α-cristobalite SiO2(101) with 4.9 single silanols per nm², C atom (in C2H5Al; bonded to 2 H and Al) of the adsorbed product of the step O-AlMe2* + H → O-AlMe(CH2)* + H2 (earlier: AlMe3 monomer binds at O-H and loses Me as CH4), coverage 0.61 per nm² by PBEsol ΔSCF on r²SCAN+rVV10 geometries (remark: not checked against measurements; the product may have lower forms; less sure, as electrons probably drifted into a level that the hole pulls down; about the mean of a spin-split line) -> C 1s core-level shift with respect to C bound to 3 H and Al in gaseous TMA 0.48 eV
clean (100) surface of germanium with p(2×2) ordering of buckled dimers, C atom (in C9H24HfN3; bonded to 2 H, N and C; one of 3 alike) of the adsorbed product of the step Hf(NEtMe)4 → Hf(NEtMe)3* + NEtMe*, θ = 0.78 nm⁻² by r²SCAN ΔSCF on r²SCAN+rVV10 geometries (remark: not checked against measurements; the product may have lower forms) -> C 1s binding energy shift relative to C bonded to 2 H, N and C in gas-phase Hf(NEtMe)4 -0.02 eV, initial-state part of the C 1s shift (relative to C bonded to 2 H, N and C in gaseous Hf(NEtMe)4) 1.64 eV, final-state (screening) part of the C 1s shift (relative to C bonded to 2 H, N and C in gaseous Hf(NEtMe)4) -1.66 eV
(0001) surface of ruthenium with every fcc hollow occupied by one hydrogen atom, C atom (bonded to 2 H, N and C) of intact adsorbed BuNH2, θ = 0.99 nm⁻² by PBEsol ΔSCF on r²SCAN+rVV10 geometries (remark: not checked against measurements; the hole is probably overscreened in this small cell) -> core-level C 1s binding-energy shift (relative to C bonded to 2 H, N and C in gaseous BuNH2, after adding the adsorbate-free surface's work function) -0.42 eV
adsorbate-free Co(0001), C atom (bonded to 2 F and C, and to Co of the surface; one of 2 alike) of intact adsorbed hexafluorobutadiene, θ = 1.19 nm⁻² by r²SCAN ΔSCF on r²SCAN+rVV10 geometries (remark: not checked against measurements) -> vacuum-referenced C 1s binding-energy shift (work function of the adsorbate-free surface added) vs. gas-phase C4F6 (C bonded to 2 F and C) -3.41 eV, initial-state contribution to the C 1s core-level shift relative to C bonded to 2 F and C in gas-phase C4F6 (work function of the adsorbate-free surface added) -0.15 eV, final-state relaxation component of the C 1s chemical shift referenced to C bonded to 2 F and C in the free C4F6 molecule after adding the work function of the surface without the adsorbate -3.26 eV
pristine α-Al2O3(0001), C atom (in CHO2; bonded to H and 2 O) of reacted HCOOH (split into CHO2 (on Al) and H (on O)), θ = 0.73 nm⁻² by r²SCAN ΔSCF on r²SCAN+rVV10 geometries (remark: not checked against measurements; other products may be lower; less sure, as electrons probably drifted into a level that the hole pulls down) -> C 1s core-level shift relative to C bonded to H and 2 O in gas-phase HCOOH -2.25 eV, final-state (screening) part of the C 1s shift (relative to C bonded to H and 2 O in gaseous HCOOH) -1.58 eV
nitrided 4H-SiC/SiO2 stack with (0001) and (000-1) interfaces, C atom (bonded to 1 H at 1.09 Å and 3 Si at 2.00 to 2.02 Å; 3.0 Å from the defect's centre; 0.5 Å into the amorphous SiO2 from the interface at the Si face (0001) of 4H-SiC) at an O vacancy (charge 0; 2.0 Å into the amorphous SiO2 from the interface at the Si face (0001) of 4H-SiC) in a stack by PBEsol ΔSCF on HSE06 geometries (remark: atoms' shifts narrowly missed their lab check; one small model of the interface) -> C 1s core-level shift relative to the same atom in the defect-free structure 0.12 eV, C 1s ΔBE, initial-state part (with defect minus without, same atom) 0.16 eV, C 1s ΔBE, final-state part (with defect minus without, same atom) -0.04 eV
clean TiN(100) slab, C atom (bonded to 2 O and C, and to N of the surface) of intact adsorbed CF3COOH, θ = 0.86 nm⁻² by PBEsol ΔSCF on r²SCAN+rVV10 geometries (remark: not checked against measurements; at best metastable, as a reacted form is lower) -> vacuum-referenced C 1s binding-energy shift (work function of the adsorbate-free surface added) vs. gas-phase CF3COOH (C bonded to 2 O and C) -4.14 eV
bare Pnma-NiSi(010) (shortest cell edge along b), C atom (bonded to 2 F, and to 2 Si of the surface) of intact adsorbed CF2, θ = 0.89 nm⁻² by r²SCAN ΔSCF on r²SCAN+rVV10 geometries (remark: not checked against measurements; the thin slab distorts; the surface is metastable, as it has a lower form; at best metastable, as a reacted form is lower; a bond of the surface opens) -> C 1s binding energy shift relative to C bonded to 2 F in gas-phase CF2, with the work function of the adsorbate-free surface added -6.54 eV, initial-state (IS) shift of the C 1s core-electron binding energy from that of C attached to 2 F in gaseous CF2, corrected by adding the adsorbate-free surface's work function -1.18 eV, screening contribution to the C 1s binding energy shift with respect to C bound to 2 F in gaseous CF2, with the work function of the adsorbate-free surface added -5.36 eV
Si(100)-(2×1):Cl with Cl–Si–Si–Cl dimers, C atom (in C2HF3O2; bonded to 3 F and C) of reacted CF3COOH (inserted into a surface Si-Si bond), θ = 0.85 nm⁻² by PBEsol ΔSCF on r²SCAN+rVV10 geometries (remark: not checked against measurements; other products may be lower; less sure, as electrons probably drifted into a level that the hole pulls down) -> C 1s binding energy shift relative to C bonded to 3 F and C in gas-phase CF3COOH -1.76 eV
β-Si3N4(0001) slab terminated by 6.0 NH2 and 6.0 NH per square nanometer of surface, C atom (in C10H24MoN3; bonded to N and 3 C; one of 2 alike) of the adsorbed product of the step N-H* + Mo(NtBu)2(NMe2)2 → N-Mo(NtBu)2(NMe2)* + HNMe2, θ = 0.67 nm⁻² by r²SCAN ΔSCF on r²SCAN+rVV10 geometries (remark: not checked against measurements; the product may have lower forms) -> core-level C 1s binding-energy shift (relative to C bonded to N and 3 C in gaseous Mo(NtBu)2(NMe2)2) -0.78 eV, initial-state part of the C 1s shift (relative to C bonded to N and 3 C in gaseous Mo(NtBu)2(NMe2)2) -0.07 eV, final-state (screening) part of the C 1s shift (relative to C bonded to N and 3 C in gaseous Mo(NtBu)2(NMe2)2) -0.71 eV
bare NiAl(110), C atom (bonded to H, O and 2 C) of intact adsorbed iPrOH, coverage 1.08 per nm² by r²SCAN ΔSCF on r²SCAN+rVV10 geometries (remark: not checked against measurements; the hole is probably overscreened in this small cell) -> core-level C 1s binding-energy shift (relative to C bonded to H, O and 2 C in gaseous iPrOH, after adding the adsorbate-free surface's work function) -0.49 eV, final-state (screening) part of the C 1s shift (relative to C bonded to H, O and 2 C in gaseous iPrOH, after adding the adsorbate-free surface's work function) -2.22 eV
clean m-ZrO2(-111), C atom (bonded to 3 H and Si; one of 3 alike) of intact adsorbed SiMe3(NMe2), θ = 0.75 nm⁻² by PBEsol ΔSCF on r²SCAN+rVV10 geometries (remark: not checked against measurements) -> C 1s CLS (reference: C bonded to 3 H and 1 Si in gaseous TMSDMA) 0.17 eV
(001)-oriented monoclinic HfO2 after surface hydroxylation (7.6 × 10¹⁴ OH/cm² in bridging sites), C atom (in C5H7O2; bonded to O and 2 C; one of 2 alike) of reacted acetylacetone (enol) (split into C5H7O2 (on Hf) and H (on O)), θ = 0.95 nm⁻² by HSE06 ΔSCF on r²SCAN+rVV10 geometries (remark: not checked against measurements; other products may be lower) -> C 1s core-electron binding energy shift (ΔCEBE) relative to C attached to O and 2 C in gas-phase 2,4-pentanedione, with bond lengths to heavy atoms of 1.31, 1.38 and 1.49 Å -0.92 eV
bare Ir(111), C atom (in C2H6B; bonded to 3 H and B, and to Ir of the surface) of reacted BMe3 (split into C2H6B (on Ir) and CH3 (on Ir)), coverage 0.98 per nm² by PBEsol ΔSCF on r²SCAN+rVV10 geometries (remark: not checked against measurements; other products may be lower) -> core-level C 1s binding-energy shift (relative to C bonded to 3 H and B in gaseous BMe3, after adding the adsorbate-free surface's work function) -0.76 eV
OH-terminated amorphous InGaZnO4 (6.9 OH nm⁻²), C atom (in C2H5Zn; bonded to 3 H and C) of the adsorbed product of the step O-H* + ZnEt2 → O-ZnEt* + C2H6, θ = 0.86 nm⁻² by PBEsol ΔSCF on r²SCAN+rVV10 geometries (remark: not checked against measurements; one small patch, and a learned potential made the glass; the surface is metastable, as it has a lower form; the product may have lower forms) -> core-level C 1s binding-energy shift (relative to C bonded to 3 H and C in gaseous ZnEt2) -1.03 eV
clean RuAl(110) slab, C atom (bonded to 2 F and C, and to Ru of the surface; one of 2 alike) of intact adsorbed hexafluorobutadiene, θ = 1.00 nm⁻² by PBEsol ΔSCF on r²SCAN+rVV10 geometries (remark: not checked against measurements; at best metastable, as a reacted form is lower) -> vacuum-referenced C 1s binding-energy shift (work function of the adsorbate-free surface added) vs. gas-phase C4F6 (C bonded to 2 F and C) -3.45 eV
Mo(110) with one threefold-site O atom per two top-layer Mo atoms (2×1 periodicity), C atom (in C2H6N; bonded to 3 H and N; C-N 1.47 Å) of reacted Ta(NMe2)5 (split into C8H24N4Ta (on Mo and O) and C2H6N (on Mo)), θ = 0.89 nm⁻² by r²SCAN ΔSCF on r²SCAN+rVV10 geometries (remark: not checked against measurements; other products may be lower) -> C 1s XPS chemical shift vs. C bonded to 3 H and N in gas-phase Ta[N(CH3)2]5 (adsorbate-free surface work function added) -0.26 eV, initial-state part of the C 1s shift (relative to C bonded to 3 H and N in gaseous Ta(NMe2)5, after adding the adsorbate-free surface's work function) 1.72 eV, final-state (screening) part of the C 1s shift (relative to C bonded to 3 H and N in gaseous Ta(NMe2)5, after adding the adsorbate-free surface's work function) -1.98 eV
clean AlN(10-10) slab, C atom (bonded to 3 H and N; one of 2 alike) of intact adsorbed SiMe3(NMe2), θ = 1.08 nm⁻² by HSE06 ΔSCF on r²SCAN+rVV10 geometries (remark: not checked against measurements; at best metastable, as a reacted form is lower) -> C 1s CLS (reference: C bonded to 3 H and 1 N in gaseous TMSDMA) -0.21 eV
clean C54 TiSi2(001) surface, C atom (bonded to 3 H and S) of intact adsorbed MeSH, θ = 0.64 nm⁻² by PBEsol ΔSCF on r²SCAN+rVV10 geometries (remark: not checked against measurements; the thin slab distorts; the surface is metastable, as it has a lower form) -> core-level C 1s binding-energy shift (relative to C bonded to 3 H and S in gaseous MeSH, after adding the adsorbate-free surface's work function) -2.18 eV
clean Si0.5Ge0.5(100)-p(2×2) with buckled dimers, C atom (bonded to H and 2 C) of intact adsorbed hexafluoroacetylacetone (enol), θ = 0.82 nm⁻² by PBEsol ΔSCF on r²SCAN+rVV10 geometries (remark: not checked against measurements; one random arrangement of the alloy; less sure, as electrons probably drifted into a level that the hole pulls down) -> C 1s CLS (ref. C bonded to H and 2 C in Hhfac gas) -2.27 eV
carbon (Fd-3m, #227), substitutional Hf dopant (Hf_C), charge 0, atom: C with 4 C at 1.53 to 1.59 Å and 1 Hf at 2.59 Å, 2.6 Å from the defect by PBEsol ΔSCF on r²SCAN geometries (remark: such values missed their lab check) -> change in carbon 1s binding energy from its perfect-crystal value 0.51 eV
hydroxylated wz-ZnO(0001) (5.6 μ-OH nm⁻²), C atom (in C2H6In; bonded to 3 H and In; one of 2 alike) of reacted InMe3 (split into C2H6In (on O) and CH3 (on Zn)), θ = 0.92 nm⁻² by HSE06 ΔSCF on r²SCAN+rVV10 geometries (remark: not checked against measurements; the slab has an unscreened polarization field; other products may be lower) -> C 1s XPS chemical shift vs. gas-phase In(CH3)3 (C bonded to 3 H and In) -2.53 eV
bare MgO(100), C atom (bonded to 2 H, N and C; one of 4 alike) of intact adsorbed Zr(NEtMe)4, coverage 0.71 per nm² by HSE06 ΔSCF on r²SCAN+rVV10 geometries (remark: not checked against measurements) -> core-level C 1s binding-energy shift (relative to C bonded to 2 H, N and C in gaseous Zr(NEtMe)4) -0.71 eV